DFT results

formula	symmetry	functional	remark	result
Mn₂V₂Cr₃Ru	Pmmm	PBEsol	doubtful	density ρ 8.234 g/cm^3; average distance from each atom to its closest neighbor 2.449 Å; cell parameter a 2.871 Å; lattice parameter b 4.087 Å; unit-cell edge length c 8.055 Å; average distance between V and its 8 nearest neighbours 2.486 Å
Ca₂Au₁₀AlGa	P4̄m2	r2SCAN	-	density ρ 13.37 g/cm^3; average distance from each atom to its closest neighbor 2.784 Å; cell parameter a 7.105 Å; unit-cell edge length c 5.282 Å; average distance between Ga and its 10 nearest neighbours 2.849 Å; average distance between Al and its 10 nearest neighbours 2.825 Å
NaLiCaBr₄	Cm	PBEsol	-	density ρ 3.288 g/cm^3; average distance from each atom to its closest neighbor 2.724 Å; cell parameter a 14.62 Å; lattice parameter b 4.202 Å; unit-cell edge length c 7.034 Å; conventional unit cell angle β 114.5 °
In₄Ga₂SbP₅	C2/m	r2SCAN	-	density ρ 5.876 g/cm^3; average distance from each atom to its closest neighbor 2.632 Å; cell parameter a 6.684 Å; lattice parameter b 11.84 Å; unit-cell edge length c 6.664 Å; conventional unit cell angle β 110.3 °
Cu₂HgSnSeS₃	Cm	r2SCAN	-	density ρ 5.825 g/cm^3; average distance from each atom to its closest neighbor 2.369 Å; cell parameter a 7.998 Å; lattice parameter b 8.001 Å; unit-cell edge length c 6.811 Å; conventional unit cell angle β 125.6 °
Ag2Hg4InGaSe8	Pm	r2SCAN	-	density ρ 6.794 g/cm^3; average distance from each atom to its closest neighbor 2.558 Å; cell parameter a 7.438 Å; lattice parameter b 8.559 Å; unit-cell edge length c 7.478 Å; conventional unit cell angle β 109.6 °
Mn₂Fe₃Co₆Ge	Immm	r2SCAN	-	density ρ 8.439 g/cm^3; average distance from each atom to its closest neighbor 2.457 Å; cell parameter a 4.022 Å; lattice parameter b 5.696 Å; unit-cell edge length c 12.09 Å; average distance between Mn and its 8 nearest neighbours 2.467 Å
CsRbAu₂S₄	P4/m	HSE06	-	density ρ 5.349 g/cm^3; average distance from each atom to its closest neighbor 2.655 Å; cell parameter a 8.035 Å; unit-cell edge length c 3.560 Å; average distance between Rb and its 14 nearest neighbours 3.676 Å; average distance between Cs and its 14 nearest neighbours 3.746 Å